Simulation summary

PdSrSb<sub>3</sub> in I4mm by r²SCAN+rVV10+SOC → volume 27.0 Å³/atom
Ba2CuAgSb2 in P-6m2 by DFT (PBEsol) → volume 29.4 Å³/atom
Al<sub>3</sub>In<sub>2</sub>NP<sub>4</sub> in R3m by HSE06 hybrid DFT → volume 20.2 Å³/atom
Ni9GaGe2 in I4/mmm, I4/mmm order with 56% unlike pairs by SevenNet-l3i5 (machine-learned potential) → volume 11.4 Å³/atom